1. clean (111) surface of palladium, Hf atom (bonded to 4 Cl, and to 3 Pd of the surface) of intact adsorbed HfCl4, adsorbate coverage of 0.95 per nm²: PBEsol ΔSCF on r2SCAN+rVV10 geometries (remark: its lab check passed, but had no case like this; its calibration, in a metal, may not carry over; less sure for a transition metal in a compound) core-level Hf 4f7/2 binding energy (from the Fermi level, calibrated to one measured line) 15.47 eV
2. (0001)-oriented beta-Si3N4 with surface concentrations of 6.0 NH2/nm2 and 6.0 NH/nm2, reaction N-SiHCl2* + H → N-SiCl2* + H2 (hydrogen abstraction by a radical; following N-H* + SiHCl3 → N-SiHCl2* + HCl; the grafted Si is bonded to one NH of the surface), simulation box cross-sectional area: 1.50 nm2: r2SCAN+rVV10 (remark: not checked against measurements) reaction energy (from the separated reactants to the separated products) -0.70 eV, reaction energy (from the separated reactants to the adsorbed products, before desorption) -0.75 eV, desorption energy of the gaseous product 0.05 eV
3. Mo(110)/w-Al0.67Sc0.33N(0001)/Mo(110) capacitor in short circuit, 8 cation planes thick, ordered alloy with zigzag chains of the rarer cation, at +2% biaxial strain, bcc Mo strained to fit the film, abrupt single-domain model: TASK on r2SCAN+rVV10 geometries (remark: the same calculation in r2SCAN+rVV10 missed its lab check; the electrode is strained by up to 5.7%; includes any change in the interface's bonding) change in the electron barrier on polarization switching (pointing away from the electrode minus toward it) -0.28 eV
4. 2H-MoS2 (P6_3/mmc, hexagonal), nitrogen–titanium complex (NS–TiMo), 2H polytype, at the measured lattice, charge -1, atom: Mo with 1 N at 1.98 Å and 5 S at 2.40 to 2.43 Å, 2.0 Å from the defect: HSE06 ΔSCF on r2SCAN geometries (remark: such values missed their lab check, which had only other elements) core-level Mo 3d binding-energy shift (relative to the perfect crystal) -0.47 eV
5. gas-phase oxidative addition Rh(EtCp)(CO) + HF → RhH(EtCp)F(CO): ωB97M-V//ωB97X-D3(BJ) (remark: this method missed its lab check on transition metals' reaction enthalpies) reaction enthalpy at 298 K -76.4 kJ/mol, Gibbs energy of reaction at 100 °C and 1 bar -20.6 kJ/mol, Gibbs energy of reaction at 200 °C and 1 bar -5.2 kJ/mol, Gibbs energy of reaction at 300 °C and 1 bar 10.2 kJ/mol, Gibbs energy of reaction at 400 °C and 1 bar 25.6 kJ/mol
6. HF-dosed α-quartz SiO2(0001) (9.7 geminal silanols nm⁻², 5.6 HF nm⁻²), one impact of a neutral 25 eV Ar atom, θi = 0°, aimed at a spot 0.1 Å from the highest-lying Si atom, trajectory line 0.63 Å from O lying 3.1 Å above the top and 0.63 Å from H lying 2.6 Å above the top, T = 0 K, depth counted down from the host's highest atom, negative above it: r2SCAN molecular dynamics (remark: one trajectory, not a mean) depth of the projectile (at 1.2 fs) -6.35 Å, depth of the projectile (at 7.1 fs) -5.70 Å, depth of the projectile (at 13 fs) -5.06 Å, depth of the projectile (at 20.4 fs) -4.35 Å, depth of the projectile (at 30.3 fs) -3.72 Å, depth of the projectile (at 41.2 fs) -3.19 Å
7. transition state for the gas-phase protolysis reaction MoCl4 + CH3CH2OH → Mo(CH3CH2O)Cl3 + HCl, via the spin-triplet route: ωB97X-D3(BJ) magnitude of the imaginary frequency 800 cm-1, total Hirshfeld charge on the first reactant's atoms -0.10 e, net spin population on the first reactant's atoms 1.95
8. an O vacancy with added F near the interface of amorphous HfO2 on amorphous Al2O3, 0.9 Å into the amorphous Al2O3 from interface 1: DFT-HSE06 (remark: one site in one model; not checked against measurements) binding energy (positive if bound) relative to a free F atom (charge +1 before and after) 7.38 eV, binding energy (positive if bound) relative to a free F atom (Fermi level at the CBM of amorphous HfO2) 5.19 eV